At the LDA level, tetragonal IrPt (P4/nmm) shows an electronic density of states near the Fermi level (within about 0.2 eV) of 1.081 states/eV per atom and an avg. Fermi velocity v$_F$ of 4.652 10⁵ m/s.

At the LDA level, monoclinic In$_2$AlSb$_3$ (Cm) shows an electronic density of states near the Fermi level (within about 0.2 eV) of 0.400 states/eV per atom.

At the r2SCAN+SOC level, tetragonal Au$_3$Zn (P4/mmm) shows an electronic density of states near the Fermi level (within about 0.2 eV) of 0.271 states/eV per atom and an avg. Fermi velocity v$_F$ of 11.52 10⁵ m/s.

At the vdW-DF-C09 level, rhombohedral PbCrF$_6$ (R$\bar{3}$) (using the CaCrF$_6$ cell parameters) shows an electronic density of states near the Fermi level (within about 0.2 eV) of 0.867 states/eV per atom, a degree of spin polarisation around E$_F$ of 100 % and a largest atomic spin magnetic moment of 1.847 μB.